Calculated properties

wurtzite AlN with Sc on 25% of the cation sites, (0001) film at +2% biaxial strain, one quasi-random Al36Sc12N48 cell by r2SCAN meta-GGA (remark: the same calculation in HSE06 missed its lab check) => calculated band gap (counting any defect levels) 3.53 eV
germanium-doped Hf0.5Zr0.5O2, monoclinic P21/c polymorph, 3.12% cation-site doping, fully relaxed, single Zr16Hf15GeO64 SQS by HSE06 on r2SCAN+rVV10 geometries (remark: not checked against measurements) => calculated band gap (counting any defect levels) 5.21 eV
rock salt GaN with Yb on 4.17% of the cation sites, stress-free, one quasi-random Ga46Yb2N48 cell by HSE06 on r2SCAN+rVV10 geometries (remark: this method missed its lab check; 4f levels left out) => calculated band gap (counting any defect levels) 1.82 eV
perovskite SrZrO3:Ca (4 Ca_Sr per 8 f.u.), one quasi-random cell, stress-free, space group Pm by r2SCAN+rVV10 (remark: not checked against measurements) => calculated band gap 4.45 eV
wurtzite GaN with Sc on 45.8% of the cation sites, stress-free, one quasi-random Ga26Sc22N48 cell by DFT (PBEsol) (remark: the same calculation in HSE06 missed its lab check) => calculated band gap (counting any defect levels) 2.65 eV
(100) 180° domain wall in orthorhombic Pca21 Hf0.75Zr0.25O2, with the tetragonal pattern kept and the polar layers in register, cations ordered with one Zr in each 12-atom cell by r2SCAN+rVV10 (remark: not checked against measurements) => calculated band gap (of a single domain, on the supercell's k-mesh) 4.70 eV, calculated band gap (with the walls, on the supercell's k-mesh) 4.45 eV, valence band edge relative to a single domain's 0.11 eV, conduction band edge relative to a single domain's -0.13 eV
wz-AlN:Mg,Si with 16.7% Mg and 16.7% Si as percentages of all cation sites, (0001) epitaxial film, -3% biaxial strain, alloy modeled by one Al32Mg8Si8N48 SQS by HSE06 on r2SCAN+rVV10 geometries (remark: this method missed its lab check) => calculated band gap (counting any defect levels) 4.46 eV
α-In2Se3-structured bilayer Ga2S3 with cation coordination 6-4-4-6 and site sequence AcBbA BcCaB from bottom to top, stacking listed bottom to top, anions in uppercase by HSE06 on r2SCAN+rVV10 geometries (remark: not checked against measurements) => calculated band gap 2.64 eV
monoclinic HfO2, space group P21/c, doped with ytterbium (18.8% of cation sites) and containing 4.69% compensating oxygen vacancies, fully relaxed, single Hf26Yb6O61 SQS by HSE06 on r2SCAN+rVV10 geometries (remark: not checked against measurements; 4f levels left out) => calculated band gap (counting any defect levels) 5.31 eV
Y/Nb co-substituted Pca2₁ HfO2 (Y on 6.25% of cation sites, Nb on 6.25% of cation sites), (001) epitaxial film, -2% biaxial strain, alloy modeled by one Hf28Y2Nb2O64 SQS by r2SCAN+rVV10 (remark: not checked against measurements) => calculated band gap (counting any defect levels) 3.57 eV
polar orthorhombic (space group No. 29) Hf0.5Zr0.5O2 with Ge on 6.25% of cation sites and uncompensated V_O on 3.12% of the O sublattice, fully relaxed, single Hf15Zr15Ge2O62 SQS by HSE06 on r2SCAN+rVV10 geometries (remark: not checked against measurements) => calculated band gap (counting any defect levels) 3.68 eV
Ca/Ta co-substituted Pca2₁ ZrO2 (Ca on 3.12% of cation sites, Ta on 6.25% of cation sites), fully relaxed, single Zr29Ta2CaO64 SQS by DFT-LDA (remark: not checked against measurements) => calculated band gap (counting any defect levels) 3.62 eV
tetragonal (P42/nmc) ZrO2 with Zn on 9.38% of the cation sites and compensating vacancies on 4.69% of the O sites, stress-free, one quasi-random Zr29Zn3O61 cell by DFT-LDA (remark: not checked against measurements; the tetragonal cell is distorted, and is tetragonal only on average) => calculated band gap (counting any defect levels) 3.51 eV
parallel bilayer of HfS2 on H-MoTe2 in AbA BcA stacking, registry given bottom first, anions in caps, strained to a shared lattice constant a by rev-vdW-DF2 (remark: not checked against measurements; rough, as the gap is nearly or fully closed) => calculated band gap 0.01 eV
two-layer heterostack of H-WSTe atop WSe2 with an AbA CbC stacking sequence and Te below and S above the upper layer's W plane, registry given bottom first, anions in caps, strained to a shared lattice constant a by HSE06 on r2SCAN+rVV10 geometries (remark: not checked against measurements) => calculated band gap 1.16 eV
5-layer stack of BN in Ab Bc Ca Ab Bc stacking, stacking listed bottom to top, anions in uppercase by optB86b-vdW (remark: not checked against measurements) => calculated band gap 3.88 eV